Task: estimate the optB88-vdW result for Na substituting for Si in fluorite-type CoSi2 [Fm-3m] (1 in 16).
Answer: density of states N(E) averaged over approximately EF ± 0.4 eV 0.454 states/eV per atom

Task: estimate the rVV10 result for a free-standing 2D crystal of orthorhombic SrThBr₆ [No. 51] (2 layers).
Answer: energy of cleavage 0.3 J m⁻²

Task: estimate the DFT-PBEsol result for tetragonal SnPbTi₂O₆ [No. 107].
Answer: formation energy -2.4 eV per atom

Task: estimate the DFT (r2SCAN) result for the (010) surface of PtGeTe [Pca21] (12.6 Å film).
Answer: E_vac − E_CBM 5.0 eV